BaPtTe in P6_3/mmc was studied in PET-OMAD-S (machine-learned potential), where its elastic constant C44 equals 26.30 GPa, its Poisson's ratio (Hill average) equals 0.311, its longitudinal speed of sound in a polycrystal equals 3.324 km/s, its transverse speed of sound in a polycrystal equals 1.742 km/s and its elastic Debye temperature equals 190.6 K. Within PET-OMAD-S (machine-learned potential), TaW3C2N2 in P3m1 is found to have an elastic constant C44 of 265.7 GPa, a Poisson's ratio (Hill average) of 0.247, a longitudinal speed of sound in a polycrystal of 6.434 km/s, a transverse speed of sound in a polycrystal of 3.729 km/s and an elastic Debye temperature of 564.9 K. Ni8LiCu3 in P-3m1 was studied in PET-OMat-S (machine-learned potential), where its elastic constant C44 equals 59.49 GPa, its highest zone-centre vibration of the computed cell equals 460.1 cm⁻¹, its energy of mixing from Ni2Cu and Ni2Li in the P-3m1 structure equals -18.91 meV/atom, its Poisson's ratio (Hill average) equals 0.302, its longitudinal speed of sound in a polycrystal equals 5.653 km/s and its transverse speed of sound in a polycrystal equals 3.011 km/s. Within PET-MAD-S 1.6 (machine-learned potential), SrAg2P4 in I4/mmm is found to have an elastic constant C44 of 15.19 GPa, a Poisson's ratio (Hill average) of 0.341, a longitudinal speed of sound in a polycrystal of 4.412 km/s, a transverse speed of sound in a polycrystal of 2.169 km/s and an elastic Debye temperature of 258.7 K. Within GFN1-xTB (tight binding), Al8NP7 in P-4m2 is found to have an elastic constant C44 of 49.18 GPa, a Poisson's ratio (Hill average) of 0.277, a Vickers hardness (empirical estimate) of 5.635 GPa, a longitudinal speed of sound in a polycrystal of 7.270 km/s, a transverse speed of sound in a polycrystal of 4.040 km/s and an elastic Debye temperature of 491.3 K. Within DFT (LDA), CsKTl2Pb2 in P4mm is found to have an elastic constant C44 of 4.41 GPa, a Poisson's ratio (Hill average) of 0.329, a longitudinal speed of sound in a polycrystal of 1.846 km/s, a transverse speed of sound in a polycrystal of 0.932 km/s and an elastic Debye temperature of 93.93 K. NbRu2Mo5 in I4/mmm was studied in PET-OMAD-S (machine-learned potential), where its elastic constant C44 equals 80.77 GPa, its Poisson's ratio (Hill average) equals 0.367, its longitudinal speed of sound in a polycrystal equals 5.814 km/s, its transverse speed of sound in a polycrystal equals 2.665 km/s and its elastic Debye temperature equals 361.5 K. Within PET-OMat-S (machine-learned potential), Ti3VC2N2 in R-3m is found to have an elastic constant C44 of 186.5 GPa, a Poisson's ratio (Hill average) of 0.220, a longitudinal speed of sound in a polycrystal of 9.665 km/s, a transverse speed of sound in a polycrystal of 5.794 km/s and an elastic Debye temperature of 895.7 K. CaCo3B2 in P6/mmm was studied in SevenNet-l3i5 (machine-learned potential), where its elastic constant C44 equals 95.12 GPa, its Poisson's ratio (Hill average) equals 0.315, its longitudinal speed of sound in a polycrystal equals 6.924 km/s, its transverse speed of sound in a polycrystal equals 3.601 km/s and its elastic Debye temperature equals 541.8 K. Within PBEsol+SOC, LaYAgZn in F-43m is found to have an elastic constant C44 of 32.36 GPa, a Poisson's ratio (Hill average) of 0.332, a longitudinal speed of sound in a polycrystal of 3.703 km/s, a transverse speed of sound in a polycrystal of 1.858 km/s and an elastic Debye temperature of 214.1 K. Nb2MoRh in Fm-3m was studied in DFT-PBEsol, where its elastic constant C44 equals 84.81 GPa, its Drude plasma energy (mean over directions) equals 5.427 eV, its resistivity times mean free path, ρλ (mean over directions) equals 7.389 10⁻¹⁶ Ω m², its Poisson's ratio (Hill average) equals 0.341, its longitudinal speed of sound in a polycrystal equals 5.895 km/s and its transverse speed of sound in a polycrystal equals 2.893 km/s. Within PET-MAD-S 1.6 (machine-learned potential), TiAu2 in P4/nmm is found to have an elastic constant C44 of 62.78 GPa and a Poisson's ratio (Hill average) of 0.362. Within SevenNet-0 (machine-learned potential), Cd3PbSe4 in R3m is found to have an elastic constant C44 of 5.72 GPa, a Poisson's ratio (Hill average) of 0.394, a longitudinal speed of sound in a polycrystal of 3.002 km/s, a transverse speed of sound in a polycrystal of 1.257 km/s and an elastic Debye temperature of 133.2 K. Within DFT-PBEsol, TlGa3Al2Sb6 in P3m1 is found to have an elastic constant C44 of 20.87 GPa, a Poisson's ratio (Hill average) of 0.272, a longitudinal speed of sound in a polycrystal of 3.897 km/s, a transverse speed of sound in a polycrystal of 2.182 km/s and an elastic Debye temperature of 232.6 K. Within PET-OMAD-S (machine-learned potential), Hf2Pt2TlSb in I-42d is found to have an elastic constant C44 of 70.14 GPa, a Poisson's ratio (Hill average) of 0.311, a longitudinal speed of sound in a polycrystal of 4.026 km/s, a transverse speed of sound in a polycrystal of 2.108 km/s and an elastic Debye temperature of 253.9 K. CsKOsO4 in I-4 was studied in MACE-MPA-0 (machine-learned potential), where its elastic constant C44 equals 1.28 GPa, its Poisson's ratio (Hill average) equals 0.415, its longitudinal speed of sound in a polycrystal equals 2.454 km/s, its transverse speed of sound in a polycrystal equals 0.938 km/s and its elastic Debye temperature equals 105.8 K. CsRbLi2S2 in P4mm was studied in SevenNet-l3i5 (machine-learned potential), where its elastic constant C44 equals 11.85 GPa, its Poisson's ratio (Hill average) equals 0.242, its longitudinal speed of sound in a polycrystal equals 3.421 km/s, its transverse speed of sound in a polycrystal equals 1.996 km/s and its elastic Debye temperature equals 223.4 K. Hg5Zn2Se7 in I-4m2 was studied in DFT-PBEsol, where its elastic constant C44 equals 25.11 GPa, its Poisson's ratio (Hill average) equals 0.359, its longitudinal speed of sound in a polycrystal equals 3.227 km/s, its transverse speed of sound in a polycrystal equals 1.513 km/s and its elastic Debye temperature equals 169.3 K. AgLa2Y in P4mm was studied in MACE-MPA-0 (machine-learned potential), where its elastic constant C44 equals 22.90 GPa, its Poisson's ratio (Hill average) equals 0.281, its longitudinal speed of sound in a polycrystal equals 3.008 km/s, its transverse speed of sound in a polycrystal equals 1.661 km/s and its elastic Debye temperature equals 176.1 K. CaPtCu4 in P-6m2 was studied in PET-OMAD-S (machine-learned potential), where its elastic constant C44 equals 50.05 GPa, its Poisson's ratio (Hill average) equals 0.311, its longitudinal speed of sound in a polycrystal equals 4.487 km/s, its transverse speed of sound in a polycrystal equals 2.351 km/s and its elastic Debye temperature equals 316.6 K. RhNiCuGa in F-43m was studied in DFT-PBEsol, where its elastic constant C44 equals 112.5 GPa, its Poisson's ratio (Hill average) equals 0.350, its longitudinal speed of sound in a polycrystal equals 5.429 km/s, its transverse speed of sound in a polycrystal equals 2.610 km/s and its elastic Debye temperature equals 379.9 K. Within PET-OMat-S (machine-learned potential), TaMo6 in R-3m is found to have an elastic constant C44 of 119.0 GPa, a Poisson's ratio (Hill average) of 0.312, a longitudinal speed of sound in a polycrystal of 5.843 km/s, a transverse speed of sound in a polycrystal of 3.056 km/s and an elastic Debye temperature of 403.1 K. Within PET-OMat-S (machine-learned potential), Cd3Hg2Zn2S7 in R3m is found to have an elastic constant C44 of 17.07 GPa, a Poisson's ratio (Hill average) of 0.341, a longitudinal speed of sound in a polycrystal of 3.908 km/s, a transverse speed of sound in a polycrystal of 1.921 km/s and an elastic Debye temperature of 220.8 K. ScTi2N3 in P-3m1 was studied in PET-MAD-S 1.6 (machine-learned potential), where its elastic constant C44 equals 192.1 GPa, its Poisson's ratio (Hill average) equals 0.215, its longitudinal speed of sound in a polycrystal equals 9.657 km/s, its transverse speed of sound in a polycrystal equals 5.820 km/s and its elastic Debye temperature equals 887.4 K.